a-InGaZnO$_{4}$ (cooling rate 270 K/ps), O atom (bonded to 4 Zn; 3.45 Å from the defect) at an O vacancy holding two H (charge +2; as one H on metal and a hydroxyl; the missing O was bonded to 1 In, 1 Ga and 2 Zn; nearest metals Ga at 1.8 Å, Zn at 2.1 Å, In at 2.3 Å, Zn at 2.5 Å and Zn at 3.3 Å) by LAK on r²SCAN geometries (remark: such values missed their lab check; a learned potential made the glass) -> ¹⁷O quadrupole coupling constant (C_Q) 3.88 MHz